According to ωB97X-D3(BJ), the gas-phase ligand-exchange TS for Nb(CH3)3Cl2 + Zn(C2H5)2 → Nb(C2H5)(CH3)2Cl2 + Zn(C2H5)(CH3) (on the singlet potential energy surface) has an incipient Zn–C bond distance of 2.32 Å and a BO_Mayer(Zn–C) of the forming bond of 0.26.

According to ωB97X-D3(BJ), the transition state of the gas-phase ligand exchange Ru(CH3)Cp(CO)2 + Zn(C2H5)2 → Ru(C2H5)Cp(CO)2 + Zn(C2H5)(CH3) (on the singlet potential energy surface) has an incipient Zn–C bond distance of 2.04 Å and a BO_Mayer(Zn–C) of the forming bond of 0.79.